Within HSE06, on the structure from r²SCAN, of the electrons alone, at long wavelengths, LiTlC4O4 (I-4) is found to have a birefringence Δn calculated with HSE06 of 0.171 and an index of refraction calculated with HSE06 of 1.806. Within HSE06, on the structure from r²SCAN, of the electrons alone, at long wavelengths, CaC4O4 (calcium squarate) (C2/m) is found to have a birefringence Δn calculated with HSE06 of 0.384 and an index of refraction calculated with HSE06 of 1.693. Within HSE06, on the structure from r²SCAN, of the electrons alone, at long wavelengths, BeTe (F-43m) is found to have a birefringence Δn calculated with HSE06 of 0.000 and an index of refraction calculated with HSE06 of 2.605. As measured, it has a refractive index of 2.65 (at 589 nm). Cd6Nb6O19Se2 (I-42d) was studied in HSE06, on the structure from r²SCAN, of the electrons alone, at long wavelengths, where its birefringence Δn calculated with HSE06 equals 0.022 and its index of refraction calculated with HSE06 equals 2.289.